Formula, Space group, System, Method, DOS within ~0.4 eV of EF [states/eV per atom]
PtRh2S4, I41/amd, "Sb substituting for S, 1 in 16", HSE06, 0.374